First-principles data

[DFT-r2SCAN] AlInGa2As3Sb in Amm2: longest center-to-vertex distance in the In coordination polyhedron = 2.708 Å
[PET-OMat-S (machine-learned potential)] Pt3Mg in Pm-3m: maximum phonon frequency at Γ (simulation cell) = 274.8 cm⁻¹